Computed values

compound & symmetry & case & theory & result \\
\hline
C₂HfZr & R3̄m, No. 166 & - & revPBE & density of states within about 0.4 eV of the Fermi level 0.151 states/eV per atom \\
Ta2AsP & Imm2 & neutral Li interstitial, 36-atom cell & DFT-r2SCAN & density of states within about 0.4 eV of the Fermi level 0.195 states/eV per atom \\
MoS₃SeTa & P3m1, No. 156 & P_S (site 3 of 3), 1 of 12 replaced & DFT (LDA) & density of states within about 0.4 eV of the Fermi level 0.375 states/eV per atom \\
Co₂LiO₄ & Imma, No. 74 & Cu_Li, 1 of 4 replaced & DFT-r2SCAN & density of states within about 0.4 eV of the Fermi level 0.358 states/eV per atom; spin polarisation near the Fermi level -1.13 %; net spin moment of the cell 0.658 μB; largest spin moment on one atom 2.714 μB \\
MoReS₈W₂ & - & isolated sheet & r2SCAN+SOC & density of states within about 0.4 eV of the Fermi level 0.242 states/eV per atom \\
CNb & I4/mmm, No. 139 & Bᵢ[0], biaxial ε∥ = +1.6% on (001), 32 atoms/cell & DFT-PBEsol & density of states within about 0.4 eV of the Fermi level 0.357 states/eV per atom \\
GeSi7 & R3 & neutral Ge-on-Si antisite (site 1 of 3), 32-atom cell & r2SCAN+rVV10 & density of states within about 0.4 eV of the Fermi level 0.088 states/eV per atom \\
Al₄FeHgS₈ & F4̄3m, No. 216 & - & DFT (LDA) & density of states within about 0.4 eV of the Fermi level 0.216 states/eV per atom; spin polarisation near the Fermi level -99.35 %; largest spin moment on one atom 3.436 μB \\